Calculated properties

Calculations on Ga3 In1 O6 [Cm, No. 8] with r²SCANh (remark: without LO-TO splitting) yield a highest zone-center phonon frequency of 757 cm⁻¹. Calculations on Ba4Hf3O10 [I4/mmm] with DFT (r2SCAN) (remark: without LO-TO splitting) yield a highest zone-center phonon frequency of 710 cm⁻¹. Calculations on garnet-type Na3Ga3Te2O12 with r²SCANh (remark: without LO-TO splitting) yield a highest zone-center phonon frequency of 862 cm⁻¹. With DFT (r2SCAN), we obtain for pyrochlore yttrium digermanate (remark: without LO-TO splitting) a highest zone-center phonon frequency of 746 cm⁻¹.